Simulation summary

compound & space group & theory & remark & calculated least direct gap [eV] \\
\hline
HoO₆OsSr₂ & I4/m & hybrid DFT (HSE06) & 4f levels left out & 2.47 \\